CaInO₂ (R-3m) by DFT-r2SCAN => formation energy -2.05 eV per atom
Li₂Zn₂Mo₂O₉ (P-3c1) by r2SCAN with the gap of HSE06, with independent particles => film's extinction coefficient k at 365 nm 0.00, film's refractive index n at 365 nm 2.61
Y₃GaTe₆ (Cmc2₁) by DFT-HSE06 => calculated band gap 1.37 eV
Tl₂BiInS₄ (R-3m) by DFT-r2SCAN => electronic permittivity 10.57, lowest optical vibration 30 cm⁻¹, highest vibration at Γ, with the longitudinal shift 266 cm⁻¹, largest principal refractive index 3.36, mean Born charge of In 4.26 e
CuBS2 (I-42d) by DFT-HSE06 => magnetic moment 0.00 μB per atom
Rb₂SnTe₄ (Pnma) by r2SCAN+rVV10 => formation energy -0.72 eV per atom
calcium peroxide (C2/c) by r2SCAN, Reuss's bound at 300 K => Reuss bulk modulus at 300 K by r2SCAN 95.9 GPa
PbGeS₂ (P2₁/c), temperature: 300 by r2SCAN+rVV10 => lattice thermal conductivity along c at 300 K by the Boltzmann equation in r2SCAN 1.76 W/(m K)
ZnBe₂Te₃ (I-4m2) by r2SCAN+rVV10 => formation energy -0.47 eV per atom
K₅Li₂Sr₂Te₃ (P-3m1), spin-orbit: if heavy by the Boltzmann equation for a metal (r2SCAN, scaled by Ziman's formula, with PBEsol's spin-orbit correction) => phonon-limited resistivity at 77 K by Ziman's formula in r2SCAN, with any correction for spin-orbit coupling 4.03 μΩ cm
Na2MgSi (P63/mmc) by r2SCAN+rVV10 => bulk modulus 32 GPa
MnFeGe₂ (P2₁) by DFT-r2SCAN => magnetic moment 1.19 μB per atom
K₅InSe₄ (P2₁/c) by r2SCAN+rVV10 => lattice thermal conductivity along a at 300 K by the Boltzmann equation in r2SCAN 0.44 W/(m K), lattice thermal conductivity along b at 300 K by the Boltzmann equation in r2SCAN 0.43 W/(m K), lattice thermal conductivity along c at 300 K by the Boltzmann equation in r2SCAN 0.44 W/(m K), free path beyond which half of the heat is carried at 300 K by the Boltzmann equation in r2SCAN 5.9 nm, mean lattice thermal conductivity with one isotope of each element at 300 K by the Boltzmann equation in r2SCAN 0.43 W/(m K), share of the heat-carrying phonons' scattering that is by four-phonon collisions at 300 K by the Boltzmann equation in r2SCAN 21.6 %
CrGeMoO₆ (P4₂nm) by r2SCAN+U => largest atomic moment 2.39 μB, magnetisation 0.00 T, lead of parallel spins over the best other order -10 meV per magnetic atom
BaPd₂O₃ (I4₁/amd), temperature: 900, bands: hse06, carriers: electrons, doping: 19 by strained cells' stresses (r2SCAN) => longitudinal modulus, as AMSET was given it 148 GPa
Sn₁₃O₂₄ (P4₂/m) by DFT-r2SCAN => magnetic moment 0.00 μB per atom
NbVO₄ (P2₁2₁2) by r2SCANh => calculated least direct gap 1.25 eV, density 5.28 g/cm³, energy above competing phases 45 meV/atom
Sc₂SbO₂ (I4/mmm) by DFT-r2SCAN => magnetic moment 0.00 μB per atom
TlAgS2 (I-42d) by DFT-r2SCAN => magnetic moment 0.00 μB per atom
Na₄Li₂GeSbS₂ (I4/mmm) by a learned potential => height above the crystal of the lowest other structure that a search finds, as a learned potential, and not DFT, relaxes both -8 meV per atom
LaIn(BO₃)₂ (R-3) by DFT-r2SCAN => magnetic moment 0.00 μB per atom
tungsten phosphide (P-6m2) by G0W0 from r2SCAN => lifetime of electrons at 2 eV by G0W0 10.8 fs, inelastic mean free path of electrons at 2 eV by G0W0 5.8 nm, inelastic mean free path of electrons at 5 eV by G0W0 1.7 nm, lifetime of holes at 2 eV by G0W0 12.8 fs, inelastic mean free path of holes at 2 eV by G0W0 4.4 nm
Al₂HfS₄(01-13) surface (P3m1) by r2SCAN+rVV10 (remark: may be polar) => surface energy 0.78 J/m²
CuAgP4 (Pc), (010) surface by DFT-r2SCAN => surface energy 0.95 J/m²